Compound & System & Method & Remark & Result \\
\hline
hydroxylated α-cristobalite SiO$_2$(101) (single silanols, 4.9 OH/nm²) & band of the O-H stretch of OH bonded to Hf and Si (one mode per cell) at the reacting site before the step Hf-O-H* + SiH(NMe2)3 → Hf-O-SiH(NMe2)2* + HNMe2 (earlier: HfCl4 binds at O-H and loses Cl as HCl, then H2O replaces the grafted group's Cl with OH, releasing HCl (three times)), lateral cell size 1.6 nm² & rev-vdW-DF2 & not checked against measurements & IR band intensity per simulation cell (electric field along the surface normal) 14 km/mol \\
dimerized Si(100) slab (2×1 reconstruction, one terminal H per dimer atom) & band of the Si-C stretch of CH2 bonded to C and Si (one mode per cell) at the reacting site after the step Si-H* + Si(nPr)Cl3 → Si-Si(nPr)Cl2* + HCl, lateral cell size 1.2 nm² & PBEsol & not checked against measurements; the product may have lower forms; rough, from few k-points & I$_{IR}$ per cell (in-plane, x + y) 62 km/mol \\